DFT results

| Compound | Symmetry | Case | Theory | Remark | Result |
|---|---|---|---|---|---|
| Al2O3/4H-SiC(0001) stack | - | Al atom (bonded to 2 O at 1.77 to 1.78 Å and 1 C at 1.97 Å; 1.9 Å from the defect's centre; 1.1 Å into the amorphous Al2O3 from the interface at the C face (000-1) of 4H-SiC) at an O vacancy (charge 0; 1.8 Å into the amorphous Al2O3 from the interface at the C face (000-1) of 4H-SiC) in a stack | PBEsol ΔSCF on HSE06 geometries | atoms' shifts narrowly missed their lab check; one small model of the interface; the frozen core made Al's shifts 12% off in test molecules | core-level Al 2p binding-energy shift (relative to the same atom without the defect) -0.33 eV; initial-state part of the Al 2p shift (relative to the same atom without the defect) 0.21 eV; final-state (screening) part of the Al 2p shift (relative to the same atom without the defect) -0.54 eV |
| bilayer of a-Al2O3 on top of a-In3GaZn2O8 | - | Al atom (bonded to 1 H at 1.67 Å and 3 O at 1.73 to 1.77 Å; bonded to the added H; 0.4 Å into the amorphous Al2O3 from the interface) at an O vacancy with added H (charge +1; 0.8 Å into the amorphous In3GaZn2O8 from the interface) in a stack | HSE06 ΔSCF | atoms' shifts narrowly missed their lab check; one small model of the interface; the frozen core made Al's shifts 12% off in test molecules | core-level Al 2p binding-energy shift (relative to the mean line inside the amorphous Al2O3 without the defect) 0.28 eV |
| cubic Sc2O3 | Ia-3 | Al on Sc's site next to a vacancy of O, charge +2, on the Sc site with 6 O at 2.08 to 2.16 Å, atom: Al with 5 O at 1.82 to 1.95 Å, part of the defect | PBEsol ΔSCF on r2SCAN geometries | such values missed their lab check, which had only other elements | core-level Al 2p binding-energy shift (relative to Al on Sc's site at charge 0) 0.44 eV |
| bilayer of a-Al2O3 on top of a-InGaZnO4 | - | Al atom (bonded to 5 O at 1.83 to 1.93 Å and 1 F at 2.08 Å; bonded to the added F; 1.2 Å into the amorphous Al2O3 from the interface) at W on Ga's site with added F (charge +2; at the interface) in a stack | HSE06 ΔSCF | atoms' shifts narrowly missed their lab check; one small model of the interface; includes a wider rearrangement of the stack; atoms move off their sites; the frozen core made Al's shifts 12% off in test molecules | core-level Al 2p binding-energy shift (relative to the same atom without the defect) 0.81 eV |
| Al2O3/GaN(0001) stack | - | Al atom (bonded to 4 O at 1.73 to 1.82 Å; 4.1 Å from the defect's centre; 4.6 Å into the amorphous Al2O3 from the interface at the Ga face (0001) of GaN) at interstitial H (charge -1; 3.3 Å into the amorphous Al2O3 from the interface at the Ga face (0001) of GaN) in a stack | r2SCAN ΔSCF on HSE06 geometries | atoms' shifts narrowly missed their lab check; one small model of the interface; the glass has partly ordered; includes a wider rearrangement of the stack; the frozen core made Al's shifts 12% off in test molecules | core-level Al 2p binding-energy shift (relative to the mean line inside the amorphous Al2O3 without the defect) -0.19 eV |
| amorphous Al2O3 between TiN(001) electrodes with 5.2 more O per nm² | - | Al atom (bonded to 4 O at 1.70 to 1.79 Å; bonded to the added O; 2.8 Å into the amorphous Al2O3 from the electrode's outer plane) at interstitial O (1.7 Å into the amorphous Al2O3 from the electrode's outer plane) in a stack | PBEsol ΔSCF on r2SCAN geometries | atoms' shifts narrowly missed their lab check; one small model of the interface; the stack has a lower, rebuilt form; includes a wider rearrangement of the stack; atoms move off their sites; the frozen core made Al's shifts 12% off in test molecules | core-level Al 2p binding-energy shift (relative to the same atom without the defect) -0.85 eV; initial-state part of the Al 2p shift (relative to the same atom without the defect) -0.76 eV; final-state (screening) part of the Al 2p shift (relative to the same atom without the defect) -0.09 eV |
| bilayer of a-Al2O3 on top of a-InGa3Zn2O8 | - | Al atom (bonded to 4 O at 1.73 to 1.80 Å; 3.3 Å from the defect's centre; 2.2 Å into the amorphous Al2O3 from the interface) at an O vacancy (charge 0; 1.2 Å into the amorphous Al2O3 from the interface) in a stack | r2SCAN ΔSCF on HSE06 geometries | atoms' shifts narrowly missed their lab check; one small model of the interface; includes a wider rearrangement of the stack; atoms move off their sites; the frozen core made Al's shifts 12% off in test molecules | core-level Al 2p binding-energy shift (relative to the mean line inside the amorphous Al2O3 without the defect) -0.32 eV |
| cubic In2O3 | - | nearest-neighbor Al_In–Zr_In pair, charge +1, on the In site with 6 O at 2.18 Å and the In site with 6 O at 2.13 to 2.23 Å, atom: Al with 6 O at 1.96 to 2.03 Å, part of the defect | r2SCAN ΔSCF | such values missed their lab check, which had only other elements | core-level Al 2p binding-energy shift (relative to Al on In's site at charge 0) 0.34 eV; initial-state part of the Al 2p shift (relative to Al on In's site at charge 0) 0.33 eV; final-state (screening) part of the Al 2p shift (relative to Al on In's site at charge 0) 0.01 eV |
| bilayer of a-HfO2 on top of a-Al2O3 | - | Al atom (bonded to 1 H at 1.77 Å and 4 O at 1.81 to 1.87 Å; bonded to the added H; 5.3 Å into the amorphous Al2O3 from the other interface) at interstitial H (charge -1; 4.7 Å into the amorphous Al2O3 from the interface) in a stack | HSE06 ΔSCF | atoms' shifts narrowly missed their lab check; one small model of the interface; the frozen core made Al's shifts 12% off in test molecules | core-level Al 2p binding-energy shift (relative to the same atom without the defect) -0.31 eV |
| alpha-Al2O3 | R-3c, rhombohedral | Re_Al, charge -2, atom: Al with 6 O at 1.90 to 1.97 Å, 2.5 Å from the defect | HSE06 ΔSCF on r2SCAN geometries | such values missed their lab check, which had only other elements | core-level Al 2p binding-energy shift (relative to the perfect crystal) -1.18 eV |
| pair of Mo(110) electrodes separated by amorphous Al2O3 | - | Al atom (bonded to 5 O at 1.79 to 2.04 Å; 4.8 Å into the amorphous Al2O3 from the electrode's outer plane) in a stack | LAK ΔSCF on r2SCAN geometries | atoms' shifts narrowly missed their lab check; one small model of the interface; the stack has a lower, rebuilt form; the shift's zero is unsure by a few tenths of an eV; the frozen core made Al's shifts 12% off in test molecules | core-level Al 2p binding-energy shift (relative to the mean line 3 to 5.5 Å from the metal in the amorphous Al2O3) -0.05 eV |
| bilayer of a-Al2O3 on top of a-InGaZn4O7 | - | Al atom (bonded to 3 O at 1.77 to 1.79 Å and 1 N at 1.78 Å; bonded to the added N; 5.1 Å into the amorphous Al2O3 from the interface) at an O vacancy with added N (charge -1; 5.3 Å into the amorphous Al2O3 from the interface) in a stack | r2SCAN ΔSCF on HSE06 geometries | atoms' shifts narrowly missed their lab check; one small model of the interface; the frozen core made Al's shifts 12% off in test molecules | core-level Al 2p binding-energy shift (relative to the same atom without the defect) -1.31 eV |